Calculated properties

Al2SbAs (space group No. 115), Ir(Al), chemically ordered alloy by HSE06 → highest stable charge q 1 e, lower limit of the stable charge states -1 e
tetragonal (P42/nmc) ZrO2:N,Cl with anion-site concentrations of 1.56% N and 1.56% Cl, no applied stress or strain, modeled with a Zr32O62NCl cell by r²SCAN+rVV10 → volume/cation 34.27 Å3
bare Ir(111), band of the Mo-O stretch of O bonded to Ir and Mo (one mode per cell) at the reacting site after the step MoO2Cl2 → MoOCl2* + O*, 1.0 nm² cell by rev-vdW-DF2 (remark: the product may have lower forms) → mean bond distance of the stretching bonds 1.752 angstrom
rhombohedral YOF (space group R-3m), As on F's site by r²SCAN → number of unpaired electrons in the +6 charge state 0.0
hydrogen-passivated Si(100)-2×1 surface with one H bonded to each dimer Si atom, reaction Si-H* + TaF5 → Si-TaF4* + HF (ligand exchange on a hydrogen-ended surface), cell area 1.18 nm² by r²SCAN+rVV10 (remark: its k-points omit Γ, so the gap may be too wide) → position of the slab's highest filled level on the vacuum scale prior to the reaction step -5.25 eV, E_LUMO − E_vac of the slab before reaction -3.56 eV, top of the slab's occupied states referenced to vacuum after the step once any gaseous product has left -5.44 eV
alpha-Al2O3 (space group R-3c), Mn on Al's site, charge +1, spin 3/2, about C3 symmetry, nucleus: Al with 6 O at 1.85 to 1.96 Å, 3.28 Å from the atom with the most spin, mean of 3 alike by r²SCAN on HSE06 geometries (remark: the sign means little, as η is near 1) → ²⁷Al quadrupolar coupling constant -1.73 MHz
V_O with added H near the a-Hf0.5Zr0.5O2/a-SiO2 interface, a-Hf0.5Zr0.5O2 side of interface 1, d = 0.3 Å by r²SCAN (remark: one site in one model; a lower structure may be missing; the passivant doesn't stay bonded at the defect; includes a wider rearrangement of the stack; not checked against measurements) → dissociation energy for release of a free H atom, defect charge q = +2 in both initial and final states 0.26 eV, E_bind of H (isolated-atom reference, positive = stable against loss of the atom), E_F at the amorphous Hf0.5Zr0.5O2 VBM 4.38 eV
an N dangling bond (backed by two Si and one Al) with added F near the interface of Si3N4 on the polar faces of Al0.25Ga0.75N, 1.1 Å into the amorphous Si3N4 from interface 1, the metal face, (0001), of Al0.25Ga0.75N against Si3N4 by HISS (remark: one site in one model; the site was built around H, so may be tight; a lower structure may be missing; the passivant doesn't stay bonded at the defect; the defect moves or rebonds away from this site; not checked against measurements) → passivation energy referenced to molecular F2 (negative = exothermic, E_F at mid-gap of Al0.25Ga0.75N) -1.28 eV, defect passivation reaction energy from HF evolving 1/2 H2, exothermic negative, E_F at midgap of Al0.25Ga0.75N 1.76 eV
dissociation of adsorbed dihydrido(cyclopentadienyl)aluminium into adsorbed AlH2 and adsorbed cyclopentadienyl on the (110) surface of Al/Ru-terminated RuAl by harmonic transition-state theory on RPBE//rev-vdW-DF2 (remark: only an estimate, as no saddle converged; further bonds break past the saddle) → log10(k_rev/s⁻¹) at 300 °C, per site at unit coverages 7.7, log10 of the reaction probability per incident gas molecule at 300 °C 0.0
a free-standing (101) film of 8 cation layers cut from polar orthorhombic (Pca21) HfO2, polar axis c, at +1.5% biaxial strain, with 1 × (OH⁻ added on the positive face and H⁺ added on the negative face) per 37 Å² cell by LDA on r²SCAN+rVV10 geometries (remark: not checked against measurements; the bare film is only metastable) → energy of reaction of the pristine film with H2O, per charge pair formed on its faces (negative if exothermic) -3.079 eV
gas-phase dissociation Hf(iPr)(NMe2)3 → Hf(NMe2)3 + iPr by ωB97M-V//ωB97X-D3(BJ) (remark: not checked against measurements) → BDE(0 K) 3.12 eV
the reaction O2* → 2 O* on Rh(211) precovered with 1.7 (Cp) per nm², 1.78 nm² cell by harmonic transition-state theory on rev-vdW-DF2 (remark: this method missed its lab check on clean surfaces' barriers; it may split as it lands; the search may have missed a lower arrangement of the layer) → base-10 logarithm of the forward reaction rate constant in s⁻¹ at 200 °C 11.1, base-10 logarithm of the forward reaction rate constant in s⁻¹ at 300 °C 11.5, base-10 logarithm of the forward reaction rate constant in s⁻¹ at 400 °C 11.7
amorphous InGaZnO4 with 6.9 OH per nm², band of the bend of OH bonded to Ga (mixed with the bend of OH bonded to two Zn; the higher in wavenumber of 2 such; one mode per cell) at the reacting site before the step O-H* + O-AlMe2* → (O)2AlMe* + CH4 (earlier: AlMe3 monomer binds at O-H and loses Me as CH4), 1.2 nm² cell by PBEsol (remark: such values missed their lab check in r2SCAN+rVV10; one small patch, and a learned potential made the glass) → band position (harmonic approximation) 972 cm⁻¹
Ta3N5 in the amorphous state, reaction Ta-N + H2 → Ta-H + H-N of one molecule with one Ta-N bond, for a single typical 2.15 Å bond, target Ta 6-fold coordinated by N, leaving N 4-fold by Ta at 77°, 103° and 163° to the bond by r²SCAN on r²SCAN+rVV10 geometries (remark: not checked against measurements; a learned potential made the glass; other bonds change too; the search is unsure in glasses with a metal) → energy of the pre-reaction complex relative to the gas-phase molecule and the bare glass 1.74 eV
amorphous LaAlO3, reaction La-O + HBr → La-Br + H-O of one molecule with one La-O bond, at one 2.32 Å bond picked for a low product, with the attacked La bonded to 6 O, and the leaving O to 4 La at angles of 108°, 112° and 126° to the bond by r²SCAN+rVV10 (remark: this method missed its lab check on reaction energies; a learned potential made the glass; other bonds change too; the search is unsure in glasses with a metal; the molecule falls apart with no barrier; the attacked bond doesn't fully break) → ΔG of reaction at 25 °C, 1 bar per gas -0.68 eV, ΔG of reaction at 400 °C, 1 bar per gas -0.08 eV, ΔG of reaction at 900 °C, 1 bar per gas 0.68 eV
Si diffusion along the Σ19 (116)[1-10] symmetric tilt grain boundary in bcc Mo by r²SCAN (remark: this method missed its lab check) → E_m of the substitutional Si–Mo vacancy pair along [1-10] 1.22 eV, E_m of the Si interstitial/interstitialcy along [1-10] 1.12 eV
amorphous Ga2O3, O atom (neighbours Ga at 1.82 Å (which has 4 O), Ga at 1.90 Å (6 O), Ga at 1.96 Å (6 O)), defect-free, quenched sample 8, 1 eV broadening, energy scale calibrated to ZnO's measured peak by r²SCAN with half a core hole (remark: such values missed their lab check; a learned potential made the glass) → oxygen K-edge XAS onset (0.25 Mb cross-section threshold) 532.89 eV, center of gravity of the O K-edge absorption from 528 to 548 eV 539.79 eV, energy position of peak 1 of 2 in the O K-edge X-ray absorption near-edge structure 535.4 eV, hν at the 2nd of 2 O K-edge absorption maxima 539.4 eV
W (space group No. 223), A15 phase, pure shear stress on the (001) plane in the [110] direction by RPBE → Cauchy shear stress τ under 21% shear deformation 17.8 GPa, Cauchy shear stress τ under 24.5% shear deformation 19.0 GPa
Ge(100)-(2×1) slab with one SH at the same end of every dimer in a row and one H at the opposite end, O atom (in ClMoO2; bonded to Mo; one of 2 alike) of the adsorbed product of the step S-H* + MoO2Cl2 → S-MoO2Cl* + HCl, adsorbate coverage of 0.78 per nm² by r²SCAN ΔSCF on r²SCAN+rVV10 geometries (remark: its lab check passed, but had no case like this; the product may have lower forms; less sure, as electrons probably drifted into a level that the hole pulls down) → O 1s BE (vs. E_vac of the adsorbate-free surface, one-point calibration to experiment) 535.55 eV
an extra Cu atom in hydrogenated amorphous silicon carbide (SiC:H) with 42% H, charge +1, mean over cells by r²SCAN (remark: the glass is a bond-switching model) → strain energy of the amorphous host at the migration saddle point 1.53 eV
an O vacancy near the interface of SiO2 on the polar faces of 4H-SiC (model 3), 0.7 Å into the amorphous SiO2 from interface 1, the Si face, (0001), of 4H-SiC against SiO2, total charge 0, reaction: among the atoms of Si-Si + H2, a step that breaks H-H and forms Si-H and Si-H by HSE06 (remark: one path at one site in one model; a more direct path may be much lower; not checked against measurements) → transition-state energy, E_TS, with the bare neutral site and H2 in the gas phase as the energy zero 1.27 eV
reaction Si(SiH3)F2-SiH3 + F⁻ (Si-Si cleavage, aqueous, Si cluster model), 2 additional explicit water molecules, 1 M etchant, associative mechanism by PBE0-D3(BJ)/SMD//B3LYP-D4 (remark: this method missed its lab check; the change with temperature is unreliable) → log10 of the per-bond transition state theory rate in s⁻¹ at 80 °C in 1 M etchant 3.4
4H-SiC (space group P63mc), Ga on Si's site next to S on C's site, 4H polytype, charge 0, spin 1/2, on the hexagonal site of C and the hexagonal site of Si, about C1 symmetry, nucleus: Ga with 3 C at 1.94 to 1.95 Å and 1 S at 2.28 Å, part of the defect, 3.63 Å from the atom with the most spin by DD-PBE0 on HSE06 geometries (remark: may not be the lowest state of this charge; the cell is far too small for this state; sensitive to the k-mesh) → e²qQ/h for ⁶⁹Ga 69.0 MHz, local spin population from Voronoi analysis 0.000 electrons
GaAs, O(As)–Sn(Ga), charge +1, spin 1/2, about C3v symmetry, nucleus: Ga with 4 As at 2.44 to 2.47 Å, 4.15 Å from the atom with the most spin, mean of 3 alike by HSE06 (remark: this charge is never the stable one) → local spin population from Voronoi analysis 0.021 electrons, s-projected spin magnetization within the atom's PAW sphere 0.002 electrons, atomic p spin population ρ_p (PAW sphere) 0.013 electrons, d-orbital spin population in the atom's PAW sphere 0.004 electrons